Within hybrid DFT (HSE06), Cs2ZrBr5Cl in Cm, #8 (remark: doubtful: it includes the strain energy of another functional's geometry) is found to have a ΔH_mix relative to Cs2ZrCl6 (P-3m1) and Cs2ZrBr6 (P-3m1) of 1.318 meV atom⁻¹.

Cs2ZrBr3Cl3 in P1, #1 was studied in WC (remark: doubtful: it includes the strain energy of another functional's geometry), where its ΔH_mix relative to Cs2ZrCl6 (P-3m1) and Cs2ZrBr6 (P-3m1) equals 3.253 meV atom⁻¹.